DFT results

orthorhombic Pt3Fe5 (space group Cmmm, No. 65); DFT (PBEsol); bulk modulus B 212 GPa
monoclinic V2TiO4 (space group P2/m, No. 10); r2SCAN+U; bulk modulus B 142 GPa
orthorhombic Fe4La2Ge3Si (space group Amm2, No. 38); DFT (r2SCAN); bulk modulus B 98 GPa
triclinic Mn2Li6ON2S (space group P-1, No. 2); DFT (r2SCAN); bulk modulus B 54 GPa
trigonal AgGeIO6 (space group P312, No. 149); r2SCAN+rVV10; bulk modulus B 97 GPa
Li4Pb3Ni3Nb2O16 (space group Cm); r2SCAN+U; bulk modulus B 118 GPa
rhombohedral Pd11Ni2Sr5 (space group R-3m, No. 166); DFT (r2SCAN); bulk modulus B 96 GPa
TaRhCu (space group Cmcm); DFT (r2SCAN); bulk modulus B 224 GPa
HgNb2O6 (space group Pbcn); DFT (r2SCAN); bulk modulus B 128 GPa
orthorhombic Pd5CoGe3 (space group Pmm2, No. 25); DFT (r2SCAN); bulk modulus B 158 GPa
tetragonal AgPd4Mn (space group P4/mmm, No. 123); DFT (PBEsol); bulk modulus B 172 GPa
BaZr(BO3)2 (space group R-3c); r2SCAN+rVV10; bulk modulus B 102 GPa
trigonal VCr4CuS8 (space group P3m1, No. 156); DFT (r2SCAN); bulk modulus B 81 GPa
Pa2CuC2 (space group I4/mmm); DFT (r2SCAN); bulk modulus B 158 GPa
1T-NiLi2O2; r2SCAN+U; bulk modulus B 129 GPa
monoclinic CoNiSe4 (space group P2/m, No. 10); DFT (r2SCAN); bulk modulus B 87 GPa
orthorhombic IrSr2O5 (space group Pna21, No. 33); DFT (r2SCAN); bulk modulus B 99 GPa
hexagonal Ga3ZnU2 (space group P63/mmc, No. 194); DFT (r2SCAN); bulk modulus B 89 GPa
tetragonal CoCa4N4 (space group I4/m, No. 87); DFT (r2SCAN); bulk modulus B 76 GPa
trigonal Bi2UO6 (bismuth uranate) (space group P-3m1, No. 164); DFT (r2SCAN); bulk modulus B 161 GPa
triclinic Hg3CaAs6O18Br2 (space group P-1, No. 2); r2SCAN+rVV10; bulk modulus B 52 GPa
keutschite (Cu2AgAsS4); DFT (r2SCAN); bulk modulus B 74 GPa
infinite-layer NiNdO2; DFT (r2SCAN); bulk modulus B 169 GPa
LiCa2Cu4FeO8 (space group P-4m2); r2SCAN+U; bulk modulus B 144 GPa
monoclinic OsScPb2O6 (space group C2/m, No. 12); DFT (r2SCAN); bulk modulus B 172 GPa
trigonal ScFe3Li2Te6 (space group P-31m, No. 162); DFT (r2SCAN); bulk modulus B 51 GPa
SnO (space group Pmn21); r2SCAN+rVV10; bulk modulus B 21 GPa; vs measured: SnO (P4/nmm): bulk modulus 35 GPa
MgTiCo2B8 (space group Amm2); DFT (r2SCAN); bulk modulus B 235 GPa
cubic PdTcHf2 (space group Fm-3m, No. 225); DFT (r2SCAN); bulk modulus B 182 GPa
monoclinic Ti2Ca3O6 (space group C2/m, No. 12); r2SCAN+U; bulk modulus B 116 GPa
cubic SnNb (space group P213, No. 198); DFT (r2SCAN); bulk modulus B 141 GPa
tetragonal CoSrN (space group P42/mmc, No. 131); DFT (r2SCAN); bulk modulus B 99 GPa